When neutral antisite Zr on the Sn sublattice in a sheet of ZrTiSnS₆ (36-atom supercell) is calculated with HISS, the electron affinity is 5.56 eV.

We ran HSE12 on the SrZrO₃ (010) surface in #15 (10.0 Å thick layer) and found that its electron affinity is 1.21 eV.

We ran DFT (PBEsol) on the BaZnO₂ (100) surface in #33 (12.6 Å thick layer) and found that its electron affinity is 1.08 eV.

When the GaAlAsSb (100) surface in #25 (18.8 Å thick layer) is calculated with DFT-LDA, the electron affinity is 4.39 eV.

We ran HSE06 hybrid DFT on the (100) surface of K2NaSbO4 in I-4 (6.1 Å film) and found that its electron affinity is 2.45 eV.

When the MgV₂O₆ (001) surface in #15 (5.4 Å thick layer) is calculated with r2SCAN+rVV10, the electron affinity is 4.63 eV.

We ran HISS on the MgCoO₃ (101̄1) surface in #148 (8.1 Å thick layer) and found that its electron affinity is 3.66 eV.

We ran DFT-LDA on the (11-20) surface of InGa4AsSb4 in R3m (8.6 Å film) and found that its electron affinity is 4.06 eV.

When a sheet of Hf2SnS5Se is calculated with HSE06 hybrid DFT, the electron affinity is 5.30 eV.

We ran DFT-LDA on the Rb₂Te₅ (001) surface in #12 (10.2 Å thick layer) and found that its electron affinity is 2.95 eV.

When the K₄OBr₂ (100) surface in #139 (10.2 Å thick layer) is calculated with HSEsol+SOC, the electron affinity is 1.31 eV.

When a two-dimensional (2D) nanosheet of CrOCl in #59 (N = 2 layers) is calculated with rev-vdW-DF2, the electron affinity is 5.17 eV.

We ran WC on the BaAuBiSe₃ (010) surface in #11 (6.4 Å thick layer) (remark: doubtful: the cells may differ in a second way, such as a distortion that only some of them made, so their differences needn't come from the stated change) and found that its electron affinity is 3.31 eV.

We ran HSE06 hybrid DFT on the (100) surface of In2Al3P2As3 in C2 (4.5 Å film) and found that its electron affinity is 4.50 eV.

When the CsO (110) surface in #64 (13.3 Å thick layer) is calculated with DFT-LDA, the electron affinity is 1.10 eV.

When the Ga₂AlPAs₂ (010) surface in #44 (17.8 Å thick layer) is calculated with HLE16, the electron affinity is 4.56 eV.

We ran DFT (PBEsol) on the Cs₂VF₄ (100) surface in #139 (8.5 Å thick layer) (remark: not the ground state) and found that its electron affinity is 0.45 eV.

We ran DFT (PBEsol) on the GaAl₃As₂Sb₂ (112̄0) surface in #156 (10.4 Å thick layer) and found that its electron affinity is 4.02 eV.

When the (11-20) surface of LaTlSeTe in R3m (6.7 Å film) is calculated with MVS, the electron affinity is 3.06 eV.

When the (100) surface of CdZnS2 in P-4m2 (17.7 Å film) is calculated with DFT-LDA, the electron affinity is 4.32 eV.

When a neutral Br vacancy defect (next to 1 Cd and 2 V) in a sheet of V₂CdBr₆ (27-atom supercell) is calculated with HISS (remark: not the ground state; doubtful), the electron affinity is 6.49 eV.

We ran r2SCAN meta-GGA on the (001) surface of YCrO3 in Pnma (5.2 Å film) (remark: not the ground state) and found that its electron affinity is 3.32 eV.

We ran HSE06 hybrid DFT on the (10-10) surface of BaZrO3 in R-3c (5.1 Å film) and found that its electron affinity is 1.18 eV.

We ran HSE06 hybrid DFT on the RhAl₃S₆ (112̄0) surface in #148 (6.0 Å thick layer) and found that its electron affinity is 5.28 eV.

When the CaCu₂GeSe₄ (100) surface in #121 (9.1 Å thick layer) is calculated with r2SCAN meta-GGA, the electron affinity is 3.81 eV.

When a two-dimensional (2D) nanosheet of MgSn₄ZnO₆ in #8 (N = 2 layers) is calculated with r2SCAN meta-GGA (remark: doubtful), the electron affinity is 3.37 eV.

When the (100) surface of BaSO4 in Pnma (8.8 Å film) is calculated with optB88-vdW, the electron affinity is 0.54 eV.

When the GeO₂ (001) surface in #12 (19.6 Å thick layer) is calculated with HSE06 hybrid DFT, the electron affinity is 5.13 eV.

When the RaGaAs (112̄0) surface in #156 (8.7 Å thick layer) is calculated with SG4, the electron affinity is 2.70 eV.

We ran r2SCAN meta-GGA on the NaO₂Cl (100) surface in #15 (8.7 Å thick layer) and found that its electron affinity is 2.35 eV.

We ran DFT (PBEsol) on the InAlAsSb (112̄0) surface in #160 (10.8 Å thick layer) and found that its electron affinity is 4.27 eV.

We ran DFT (PBEsol) on the (100) surface of KAg2SbSe4 in I-42m (14.0 Å film) and found that its electron affinity is 4.24 eV.